First-principles data

HSE06 gives Os on Ga's site in zinc-blende GaP (space group F-43m) (charge 0, spin 1/2, about C3v symmetry, nucleus: P with 4 Ga at 2.36 Å, 6.0 Å from the atom with the most spin, mean of 3 alike) (remark: the isotropic part lacks core polarization) an isotropic component of the phosphorus-31 hyperfine tensor of 56.9 MHz and a ³¹P anisotropic hyperfine coupling constant b (A∥ = a + 2b) of 6.03 MHz.